crystal, system, method, remark, C_Q (e²qQ/h) of ¹⁷O [MHz], quadrupolar asymmetry parameter η_Q
amorphous In-Ga-O with In:Ga = 3:1, "O atom (bonded to 3 In and 1 Ga at 1.85 to 2.36 Å), defect-free, quenched sample 8", DFT (r2SCAN), such values missed their lab check; a learned potential made the glass, -2.62, 0.65